## Ti2WRh (P4/mmm)
r2SCAN results
density of states within about 0.2 eV of the Fermi level: 0.595 states/eV per atom
mean Fermi velocity: 3.999 10⁵ m/s
Drude plasma energy (mean over directions): 4.838 eV
Drude plasma energy (in the basal plane): 5.147 eV
resistivity times mean free path, ρλ (mean over directions): 11.03 10⁻¹⁶ Ω m²
resistivity times mean free path, ρλ (in the basal plane): 9.769 10⁻¹⁶ Ω m²

## Ag₂Pd₃Sn₂ (R3m, rhombohedral), on the lattice of Mg2Pd3Sn2
OFR2 results
density of states within about 0.2 eV of the Fermi level: 0.312 states/eV per atom

## Zr₂Ti₂CoIrSi₄ (C222, orthorhombic)
BLYP results
density of states within about 0.2 eV of the Fermi level: 0.782 states/eV per atom
spin polarisation near the Fermi level: 3.88 %
largest spin moment on one atom: 0.679 μB

## PdAu₂Sn₄ (R3̄m, rhombohedral), +3% uniaxial strain along [0001]
PBEsol results
density of states within about 0.2 eV of the Fermi level: 0.412 states/eV per atom
energy relative to the unstrained cell: 3.805 meV/atom
uniaxial stress, positive in tension: 1.830 GPa

## Cu₄As (I4/m, tetragonal), -2.4% uniaxial strain along [110]
PBEsol results
density of states within about 0.2 eV of the Fermi level: 0.292 states/eV per atom
energy relative to the unstrained cell: 2.146 meV/atom
uniaxial stress, positive in tension: -2.293 GPa

## Sc₂SiAl (Pmma, orthorhombic), on the lattice of Sc2GaAl
PBEsol results
density of states within about 0.2 eV of the Fermi level: 0.825 states/eV per atom

## AgRuGa (Pmmm)
HSE06 results
density of states within about 0.2 eV of the Fermi level: 0.337 states/eV per atom
shear modulus (Hill average): 51.48 GPa
Young's modulus (Hill average): 135.4 GPa
Poisson's ratio (Hill average): 0.315
longitudinal speed of sound in a polycrystal: 4.736 km/s
transverse speed of sound in a polycrystal: 2.463 km/s

## AgZn₃ (I4/mmm, tetragonal), on the lattice of PdZn3
optB86b-vdW results
density of states within about 0.2 eV of the Fermi level: 0.280 states/eV per atom

## MoGeAs (P4/nmm, tetragonal), on the lattice of NbGeAs
HSE06 results
density of states within about 0.2 eV of the Fermi level: 0.507 states/eV per atom

## TaWSe₂Te₂ (P3m1, trigonal), +0.5% biaxial strain in the (0001) plane
v2-sregTM results
density of states within about 0.2 eV of the Fermi level: 0.497 states/eV per atom

## La₂Au₄ZnGaIn₂ (C222, orthorhombic)
PBEsol+SOC results
density of states within about 0.2 eV of the Fermi level: 0.552 states/eV per atom

## Ag2CuAsTe4 (I-4), +1% biaxial strain in the (110) plane
r2SCAN results
density of states within about 0.2 eV of the Fermi level: 0.235 states/eV per atom
energy relative to the unstrained cell: 1.355 meV/atom
mean in-plane stress, positive in tension: 0.701 GPa